Simulation summary

At the SevenNet-l3i5 (machine-learned potential) level, Ta2BP in R-3m shows an energy of formation of -0.72 eV/atom.